We ran r²SCAN+D4+SOC on Cu4Cd4S7Se in P3m1 and found that its volume per atom is 21.0 A^3/atom.
When Cd4Zn2SeS3Te2 in C2 is calculated with revPBE0, the volume per atom is 27.5 A^3/atom.